Compound  Symmetry  System  Theory  Remark  Result
RhIrTa6  No. 200  -  DFT-LDA  -  D(E) averaged from about 0.4 eV below to about 0.4 eV above EF 0.639 states/eV per atom
SnGe4Si  Pm  Pb substituting for Sn (next to 3 Ge and 1 Si), 1 in 4  HLE17  -  D(E) averaged from about 0.4 eV below to about 0.4 eV above EF 0.051 states/eV per atom
Al3ZnSc3Ge2  No. 157  neutral Al_{i} center, 27 atoms per supercell  EV93  -  D(E) averaged from about 0.4 eV below to about 0.4 eV above EF 0.461 states/eV per atom
Au2Mg2Ca  No. 10  Ag_{Au} center, 1 out of 12  r²SCAN+rVV10  -  D(E) averaged from about 0.4 eV below to about 0.4 eV above EF 0.432 states/eV per atom
In3RhIrTi3  No. 174  neutral V_{Ti} center, 24 atoms per supercell  DFT (PBEsol)  -  D(E) averaged from about 0.4 eV below to about 0.4 eV above EF 0.642 states/eV per atom
aluminum diboride  No. 191  -  r²SCAN+rVV10  -  D(E) averaged from about 0.4 eV below to about 0.4 eV above EF 0.121 states/eV per atom
CoYSi  No. 129  Ti_{Y} center, 1 out of 8  hybrid DFT (HSE06)  -  D(E) averaged from about 0.4 eV below to about 0.4 eV above EF 0.363 states/eV per atom
Al6Pd4NbHf5  No. 38  -  HSE12s  -  D(E) averaged from about 0.4 eV below to about 0.4 eV above EF 0.448 states/eV per atom
CuAl6  I4/mmm  Co substituting for Cu, 1 in 5  SOGGA11  -  D(E) averaged from about 0.4 eV below to about 0.4 eV above EF 0.358 states/eV per atom
Al3Pd5  No. 55  Ga_{Al} center (8-fold site), 1 out of 12  mBEEF  -  D(E) averaged from about 0.4 eV below to about 0.4 eV above EF 0.321 states/eV per atom
Nb4VC2N3  P3m1  Fe substituting for V, 1 in 4  vdW-DF3-opt1  -  D(E) averaged from about 0.4 eV below to about 0.4 eV above EF 0.399 states/eV per atom
Ca2Ga6SiGe  Amm2  -  DFT (PBEsol)  -  D(E) averaged from about 0.4 eV below to about 0.4 eV above EF 0.293 states/eV per atom
Ca2Cu4ZnGe3  P-4m2  -  r²SCAN+D3(BJ)  -  D(E) averaged from about 0.4 eV below to about 0.4 eV above EF 0.368 states/eV per atom
AlPdMgBa  No. 160  -  DFT (PBEsol)  -  D(E) averaged from about 0.4 eV below to about 0.4 eV above EF 0.758 states/eV per atom
Hf3MnIr2  P4/mmm  neutral Mn vacancy, 24-atom cell  DFT (r2SCAN)  -  D(E) averaged from about 0.4 eV below to about 0.4 eV above EF 0.450 states/eV per atom
In3Se4  No. 166  Re_{In} center (3-fold site), 1 out of 12  DFT-LDA  -  D(E) averaged from about 0.4 eV below to about 0.4 eV above EF 0.333 states/eV per atom
MoPtNi4  F-43m  neutral Pt vacancy, 24-atom cell  MS0  -  D(E) averaged from about 0.4 eV below to about 0.4 eV above EF 0.991 states/eV per atom
CuZrGe2  No. 129  As_{Ge} center (4-fold site), 1 out of 16  DFT (PBEsol)  -  D(E) averaged from about 0.4 eV below to about 0.4 eV above EF 0.341 states/eV per atom
Y2IrRh3Ge4  C222  Pb substituting for Ge (next to 1 Ge and 4 Rh), 1 in 12  DFT (PBEsol)  -  D(E) averaged from about 0.4 eV below to about 0.4 eV above EF 0.458 states/eV per atom
magnetite (ferroferric oxide)  -  P_{O} center, with 3.12% phosphorus  DFT (r2SCAN)  -  D(E) averaged from about 0.4 eV below to about 0.4 eV above EF 0.469 states/eV per atom; degree of spin polarisation around EF -97.98 %; total spin magnetic moment of the cell 107 μB; largest atomic spin magnetic moment 3.978 μB
Hf3Si2  P4/mbm  -  HSEsol  -  D(E) averaged from about 0.4 eV below to about 0.4 eV above EF 0.514 states/eV per atom
Zn2MoTiZr2  No. 65  -  DFT (PBEsol)  -  D(E) averaged from about 0.4 eV below to about 0.4 eV above EF 0.829 states/eV per atom; Hill shear modulus 49.43 GPa; E_VRH 131.7 GPa; maximum phonon frequency at Γ (simulation cell) 268.3 cm^-1; formation energy referenced to the Cmmm phases of Ti3MoZn2 and Zr3MoZn2 -0.120 meV atom⁻¹; Poisson's ratio from the Hill-averaged bulk and shear moduli 0.332
Co5Pt4Mn  No. 83  -  rev-vdW-DF2  -  D(E) averaged from about 0.4 eV below to about 0.4 eV above EF 1.434 states/eV per atom; degree of spin polarisation around EF -30.68 %; largest atomic spin magnetic moment 2.987 μB
SrZn2Al5  Immm  -  hybrid DFT (HSE06)  doubtful  D(E) averaged from about 0.4 eV below to about 0.4 eV above EF 0.217 states/eV per atom
CuMn3O4  No. 69  -  DFT (PBEsol)  -  D(E) averaged from about 0.4 eV below to about 0.4 eV above EF 0.447 states/eV per atom; degree of spin polarisation around EF -39.35 %; largest atomic spin magnetic moment 2.908 μB
Cu3Ag5  No. 8  neutral V_{Ag} center (site 2 of 4), 32 atoms per supercell  DFT (PBEsol)  -  D(E) averaged from about 0.4 eV below to about 0.4 eV above EF 0.288 states/eV per atom
WV2  No. 227  Cr_{V} center, 1 out of 16  DFT (PBEsol)  -  D(E) averaged from about 0.4 eV below to about 0.4 eV above EF 0.764 states/eV per atom
SrMg7Al5  Cm  neutral Mg vacancy (next to 5 Al, 8 Mg and 1 Sr), 26-atom cell  OFR2  -  D(E) averaged from about 0.4 eV below to about 0.4 eV above EF 0.414 states/eV per atom
In8RhCa2  No. 123  neutral V_{In} center (site 3 of 3), 33 atoms per supercell  DFT-LDA  -  D(E) averaged from about 0.4 eV below to about 0.4 eV above EF 0.444 states/eV per atom
Al3Co2Ti  No. 123  -  MS-B86bl  -  D(E) averaged from about 0.4 eV below to about 0.4 eV above EF 0.538 states/eV per atom
WSe6ICl6  No. 2  neutral V_{Se} center (site 3 of 3), 28 atoms per supercell  HSE06+D3(BJ)  doubtful: the run may have ended in a false, metastable or unconverged electronic or spin state  D(E) averaged from about 0.4 eV below to about 0.4 eV above EF 0.316 states/eV per atom
NaCl-type hafnium monocarbide  -  Na_{Hf} center, 1 out of 16  r²SCAN+SOC  -  D(E) averaged from about 0.4 eV below to about 0.4 eV above EF 0.238 states/eV per atom